SrAs in Immm, (100) surface, 6.9 Å film | HSE06 | calculated minimum direct band gap 0.601 eV
SrMg5Se2S4 in C2 | PBEsol | mean atomic volume 19.8 A^3/atom